HSE06 on r2SCAN geometries run on amorphous In-Zn oxide (In:Zn = 1:2), In atom (bonded to 5 O at 2.08 to 2.20 Å), defect-free, quenched sample 3 (remark: such values missed their lab check, which had only other elements; a learned potential made the glass) finished: QCC C_Q for In-115 = -200 MHz
LAK on r2SCAN geometries run on amorphous In-Ga-Zn oxide (In:Ga:Zn = 1:2:1), In atom (bonded to 5 O and 1 H; to 6 O without the defect; 1.85 Å from the defect) at an O vacancy with one H 2.3 Å away (charge -1; as H on metal; the missing O was bonded to 1 In, 2 Ga and 1 Zn; the metals nearest to the vacant site are Ga at 1.6 Å, In at 1.7 Å, Ga at 2.5 Å, Zn at 2.6 Å and In at 3.7 Å) (remark: such values missed their lab check, which had only other elements; a learned potential made the glass; metals trap two of the electrons, and in HSE06 such forms are almost never as stable as charge +1) finished: QCC C_Q for In-115 = 285 MHz
LAK on r2SCAN geometries run on non-crystalline In-Ga oxide of metal composition In:Ga = 2:1, In atom (bonded to 5 O; 3.85 Å from the defect) at an O vacancy holding one H (charge -1; as H on metal; the missing O was bonded to 2 In and 1 Ga; nearest metals Ga at 1.9 Å, In at 2.1 Å, In at 2.3 Å, In at 3.2 Å and Ga at 3.3 Å) (remark: such values missed their lab check, which had only other elements; a learned potential made the glass; metals trap two of the electrons, and in HSE06 such forms are almost never as stable as charge +1) finished: QCC C_Q for In-115 = -340 MHz
LAK on r2SCAN geometries run on a-In–Ga–Zn–O with cation ratio In:Ga:Zn = 3:1:1, In atom (with a share of the trapped electrons; neighbours O at 2.15, 2.18, 2.23, 2.53 and 2.65 Å; nearest metal Zn at 3.13 Å; 1.75 Å from the defect) at an O vacancy (charge 0; the missing O was bonded to 2 In and 2 Zn; nearest metals In at 1.6 Å, In at 1.8 Å, Zn at 2.3 Å, Zn at 2.5 Å and Zn at 3.2 Å) (remark: such values missed their lab check, which had only other elements; a learned potential made the glass; includes a lasting rearrangement of the glass) finished: QCC C_Q for In-115 = -210 MHz, quadrupolar asymmetry parameter ηQ = 0.06
DFT (r2SCAN) run on non-crystalline In-Zn oxide of metal composition In:Zn = 5:1, In atom (with a share of the trapped electrons; neighbours O at 2.11, 2.11, 2.14 and 2.18 Å; nearest metal Zn at 2.91 Å; 4.38 Å from the defect) at interstitial H (charge -1; as a hydroxyl; nearest metals Zn at 2.5 Å, Zn at 2.7 Å, In at 2.8 Å, In at 2.8 Å and In at 2.9 Å) (remark: such values missed their lab check, which had only other elements; a learned potential made the glass; it may ionize in a larger cell; metals trap two of the electrons, and in HSE06 such forms are almost never as stable as charge +1) finished: QCC C_Q for In-115 = 120 MHz, quadrupolar asymmetry parameter ηQ = 0.33
DFT (r2SCAN) run on non-crystalline In-Ga oxide of metal composition In:Ga = 1:2, In atom (bonded to 5 O at 2.03 to 2.31 Å), defect-free, quenched sample 8 (remark: such values missed their lab check, which had only other elements; a learned potential made the glass; the sign means little, as η is near 1) finished: QCC C_Q for In-115 = -185 MHz, quadrupolar asymmetry parameter ηQ = 0.98
LAK on r2SCAN geometries run on a-In–Ga–Zn–O with cation ratio In:Ga:Zn = 2:1:1, In atom (bonded to 5 O; to 6 O without the defect; 2.13 Å from the defect) at an O vacancy with one H 2.6 Å away (charge -1; as H on metal; the missing O was bonded to 2 In and 2 Zn; the metals nearest to the vacant site are Zn at 1.6 Å, In at 1.9 Å, In at 2.1 Å, Zn at 2.5 Å and Zn at 3.5 Å) (remark: such values missed their lab check, which had only other elements; a learned potential made the glass; metals trap two of the electrons, and in HSE06 such forms are almost never as stable as charge +1) finished: QCC C_Q for In-115 = -130 MHz
HSE06 on r2SCAN geometries run on amorphous In-Ga oxide (In:Ga = 1:1), In atom (bonded to 5 O; 3.61 Å from the defect) at an O vacancy (charge 0; the missing O was bonded to 3 Ga; nearest metals Ga at 1.5 Å, Ga at 1.6 Å, Ga at 2.4 Å, In at 3.4 Å and Ga at 3.4 Å) (remark: such values missed their lab check, which had only other elements; a learned potential made the glass) finished: QCC C_Q for In-115 = -314 MHz
HSE06 on r2SCAN geometries run on non-crystalline In-Ga oxide of metal composition In:Ga = 3:1, In atom (neighbours O at 2.05, 2.08, 2.12, 2.17 and 2.18 Å; nearest metal In at 3.25 Å; 2.64 Å from the defect) at an O vacancy (charge +2; the missing O was bonded to 4 In; nearest metals In at 2.5 Å, In at 2.6 Å, In at 2.7 Å, In at 2.8 Å and Ga at 2.9 Å) (remark: such values missed their lab check, which had only other elements; a learned potential made the glass; the sign means little, as η is near 1) finished: QCC C_Q for In-115 = -166 MHz, quadrupolar asymmetry parameter ηQ = 0.98
LAK on r2SCAN geometries run on non-crystalline In-Zn oxide of metal composition In:Zn = 1:1, In atom (bonded to 6 O; 3.70 Å from the defect) at an O vacancy holding two H (charge 0; as two H on metals; the missing O was bonded to 2 In and 2 Zn; nearest metals Zn at 2.0 Å, In at 2.1 Å, Zn at 2.5 Å, In at 2.7 Å and In at 3.4 Å) (remark: such values missed their lab check, which had only other elements; a learned potential made the glass; the structure isn't a minimum in HSE06) finished: QCC C_Q for In-115 = 159 MHz
DFT (r2SCAN) run on non-crystalline In-Zn oxide of metal composition In:Zn = 2:1, In atom (bonded to 6 O at 2.13 to 2.35 Å) (the lower in coupling of 2 such), defect-free, quenched sample 3 (remark: such values missed their lab check, which had only other elements; a learned potential made the glass) finished: QCC C_Q for In-115 = -180 MHz, quadrupolar asymmetry parameter ηQ = 0.85
LAK on r2SCAN geometries run on a-In–Ga–Zn–O with cation ratio In:Ga:Zn = 4:1:1, In atom (bonded to 5 O and 1 H; to 6 O without the defect; 2.40 Å from the defect) at an O vacancy holding one H (charge +1; as H on metal; the missing O was bonded to 2 In and 1 Ga; nearest metals Ga at 1.7 Å, In at 2.4 Å, In at 2.6 Å, In at 3.3 Å and In at 3.6 Å) (remark: such values missed their lab check, which had only other elements; a learned potential made the glass) finished: QCC C_Q for In-115 = 303 MHz
LAK on r2SCAN geometries run on a-In–Ga–Zn–O with cation ratio In:Ga:Zn = 10:1:1, In atom (neighbours O at 2.11, 2.14, 2.15, 2.25 and 2.31 Å; H at 1.87 Å; nearest metal In at 2.95 Å; 1.87 Å from the defect) at interstitial H (charge -1; as H on metal; nearest metals In at 1.9 Å, In at 2.2 Å, Ga at 2.9 Å, Zn at 2.9 Å and In at 3.1 Å) (remark: such values missed their lab check, which had only other elements; a learned potential made the glass; usually not the lowest form at this charge; the sign means little, as η is near 1) finished: QCC C_Q for In-115 = 220 MHz, quadrupolar asymmetry parameter ηQ = 1
HSE06 on r2SCAN geometries run on amorphous In-Ga-Zn oxide (In:Ga:Zn = 3:2:1), In atom (bonded to 6 O; 3.91 Å from the defect) at an O vacancy holding one H (charge -1; as H on metal; the missing O was bonded to 2 In and 1 Ga; nearest metals Ga at 1.9 Å, In at 2.3 Å, In at 2.3 Å, In at 3.3 Å and In at 3.5 Å) (remark: such values missed their lab check, which had only other elements; a learned potential made the glass; it may ionize in a larger cell; metals trap two of the electrons, and in HSE06 such forms are almost never as stable as charge +1; the sign means little, as η is near 1) finished: QCC C_Q for In-115 = -90 MHz
DFT (r2SCAN) run on a-In–Ga–Zn–O with cation ratio In:Ga:Zn = 5:1:3, In atom (bonded to 6 O at 2.07 to 2.64 Å), defect-free, quenched sample 6 (remark: such values missed their lab check, which had only other elements; a learned potential made the glass) finished: QCC C_Q for In-115 = 234 MHz, quadrupolar asymmetry parameter ηQ = 0.68
HSE06 on r2SCAN geometries run on amorphous In-Ga-Zn oxide (In:Ga:Zn = 2:1:2), In atom (bonded to 5 O; 2.96 Å from the defect) at interstitial H (charge +1; as a hydroxyl; nearest metals In at 2.6 Å, In at 2.7 Å, Ga at 2.7 Å, In at 2.8 Å and In at 3.0 Å) (remark: such values missed their lab check, which had only other elements; a learned potential made the glass) finished: QCC C_Q for In-115 = -183 MHz
DFT (r2SCAN) run on a-In–Ga–Zn–O with cation ratio In:Ga:Zn = 2:3:1, In atom (neighbours O at 2.08, 2.12, 2.15 and 2.30 Å; H at 1.82 Å; nearest metal Ga at 3.18 Å; 1.82 Å from the defect) at an O vacancy holding two H (charge 0; as two H on metals; the missing O was bonded to 2 In and 2 Ga; nearest metals Ga at 2.2 Å, In at 2.3 Å, In at 2.4 Å, Ga at 2.5 Å and In at 3.4 Å) (remark: such values missed their lab check, which had only other elements; a learned potential made the glass) finished: QCC C_Q for In-115 = 136 MHz, quadrupolar asymmetry parameter ηQ = 0.45
DFT (r2SCAN) run on a-In–Ga–Zn–O with cation ratio In:Ga:Zn = 1:3:6, In atom (bonded to 5 O; 3.65 Å from the defect) at an O vacancy with one H 2.9 Å away (charge -1; as H on metal; the missing O was bonded to 1 Ga and 2 Zn; the metals nearest to the vacant site are Ga at 1.5 Å, Zn at 1.7 Å, Zn at 1.8 Å, Zn at 2.7 Å and Ga at 3.3 Å) (remark: such values missed their lab check, which had only other elements; a learned potential made the glass; metals trap two of the electrons, and in HSE06 such forms are almost never as stable as charge +1; the sign means little, as η is near 1) finished: QCC C_Q for In-115 = -130 MHz, quadrupolar asymmetry parameter ηQ = 0.97
LAK on r2SCAN geometries run on a-In–Ga–Zn–O with cation ratio In:Ga:Zn = 2:1:3, In atom (bonded to 5 O; 2.83 Å from the defect) at interstitial H (charge -1; as a hydroxyl; nearest metals Zn at 2.4 Å, Zn at 2.5 Å, Ga at 2.5 Å, In at 2.8 Å and Ga at 3.0 Å) (remark: such values missed their lab check, which had only other elements; a learned potential made the glass; metals trap two of the electrons, and in HSE06 such forms are almost never as stable as charge +1; includes a lasting rearrangement of the glass) finished: QCC C_Q for In-115 = 326 MHz
LAK on r2SCAN geometries run on amorphous In-Ga oxide (In:Ga = 1:5), In atom (with a share of the trapped electrons; neighbours O at 2.24, 2.25, 2.27 and 2.28 Å; nearest metal In at 2.95 Å; 5.06 Å from the defect) at interstitial H (charge -1; as a hydroxyl; nearest metals Ga at 2.4 Å, Ga at 2.7 Å, In at 2.7 Å, Ga at 2.8 Å and In at 3.2 Å) (remark: such values missed their lab check, which had only other elements; a learned potential made the glass; it may ionize in a larger cell; metals trap two of the electrons, and in HSE06 such forms are almost never as stable as charge +1) finished: QCC C_Q for In-115 = 336 MHz, quadrupolar asymmetry parameter ηQ = 0.73
DFT (r2SCAN) run on non-crystalline In-Zn oxide of metal composition In:Zn = 1:3, In atom (bonded to 6 O; 3.00 Å from the defect) at interstitial H (charge +1; as a hydroxyl; nearest metals Zn at 2.3 Å, Zn at 2.5 Å, In at 2.8 Å, In at 2.8 Å and In at 3.0 Å) (remark: such values missed their lab check, which had only other elements; a learned potential made the glass; includes a lasting rearrangement of the glass) finished: QCC C_Q for In-115 = 272 MHz, quadrupolar asymmetry parameter ηQ = 0.56
HSE06 on r2SCAN geometries run on a-In–Ga–Zn–O with cation ratio In:Ga:Zn = 1:1:2, In atom (bonded to 6 O; 3.93 Å from the defect) at an O vacancy with one H 2.1 Å away (charge -1; as H on metal; the missing O was bonded to 1 Ga and 3 Zn; the metals nearest to the vacant site are Ga at 1.5 Å, Zn at 1.7 Å, Zn at 1.8 Å, Zn at 2.0 Å and Zn at 3.3 Å) (remark: such values missed their lab check, which had only other elements; a learned potential made the glass; it may ionize in a larger cell; metals trap two of the electrons, and in HSE06 such forms are almost never as stable as charge +1) finished: QCC C_Q for In-115 = -242 MHz
LAK on r2SCAN geometries run on amorphous In2O3, In atom (bonded to 6 O; 3.50 Å from the defect) at an O vacancy holding one H (charge -1; as H on metal; the missing O was bonded to 4 In; nearest metals In at 1.9 Å, In at 2.2 Å, In at 2.4 Å, In at 2.4 Å and In at 3.4 Å) (remark: such values missed their lab check, which had only other elements; a learned potential made the glass; it may ionize in a larger cell; metals trap two of the electrons, and in HSE06 such forms are almost never as stable as charge +1; includes a lasting rearrangement of the glass) finished: QCC C_Q for In-115 = -214 MHz
HSE06 on r2SCAN geometries run on a-In–Ga–Zn–O with cation ratio In:Ga:Zn = 3:1:2, In atom (bonded to 6 O; 2.79 Å from the defect) at interstitial H (charge +1; as a hydroxyl; nearest metals Zn at 2.4 Å, In at 2.5 Å, Zn at 2.7 Å, In at 2.8 Å and Ga at 2.8 Å) (remark: such values missed their lab check, which had only other elements; a learned potential made the glass) finished: QCC C_Q for In-115 = -224 MHz